compound; method; shear modulus [GPa]; elastic modulus (E) [GPa]
α-arsenic(III) telluride; r2SCAN+rVV10; 18; 45